Computed values

Crystal & Symmetry & Theory & WF [eV] \\
\hline
CeScSi (0 0 1) & I4/mmm & r2SCAN & 2.2 \\
Gd$_2$Os (0 1 0) & Pnma & r²SCAN+rVV10 & 3.0 \\
LaPd$_2$In (10-13) & P6$_3$/mmc & r2SCAN & 3.3 \\
Y$_6$CN$_2$ (2 0 -1) & C2/m & r²SCAN+rVV10 & 3.7 \\